Calculated properties

With transition-state theory on rev-vdW-DF2//r²SCAN+rVV10, we obtain for the reaction HfCpCl3 → Hf(C5H5)Cl2* + Cl* (HfCpCl3 = trichloro(cyclopentadienyl)hafnium) on hydroxylated m-ZrO2(-111) slab carrying 4.5 bridging OH per nm² (lateral cell area 1.33 nm², under 10 Pa of gas) (remark: this method missed its lab check on sticking probabilities) a log10 of the reverse rate constant in s⁻¹ at 250 °C of 3.7.
With transition-state theory on optB88-vdW//r²SCAN+rVV10, we obtain for the reaction O-H* + RuO4 → O-RuO3(OH)* on amorphous Si2N2O with 1.7 NH2, 3.4 OH and 3.4 NH per nm² (1.18 nm² cell, gas at 10 Pa) (remark: r2SCAN+rVV10 missed its lab check on sticking probabilities; its edge-sharing tetrahedra may be unusually reactive; one patch of a glass that a learned potential made; the slab has a lower form) a log10 of the reverse rate constant in s⁻¹ at 250 °C of 11.0.
With transition-state theory on rev-vdW-DF2//r²SCAN+rVV10, we obtain for the reaction BuCHCH2 → C6H11* + H* (by C-H scission, on the surface's metal atoms; BuCHCH2 = 1-hexene) on bare TiN(100) (1.16 nm² cell, gas at 10 Pa) (remark: this method missed its lab check on sticking probabilities) a log10 of the reverse rate constant in s⁻¹ at 250 °C of 5.7 and a log10 of the reactive uptake coefficient at 250 °C of -10.5.
Calculations on the reaction Mo(PhEt)2 → C16H19Mo* + H* (by C-H scission; Mo(PhEt)2 = bis(ethylbenzene)molybdenum) at a full inhibitor layer of acetic acid (bound by AcOH → C2H3O* + O* + ½ H2; 3.9 per nm²) on bare (110) face of molybdenum (lateral cell area 1.54 nm², under 10 Pa of gas) with transition-state theory on rev-vdW-DF2//r²SCAN+rVV10 (remark: not checked against measurements; with estimated vibrations) yield a log10 of the reverse rate constant in s⁻¹ at 250 °C of 7.0 and a log10 of the reactive uptake coefficient at 250 °C of -20.5.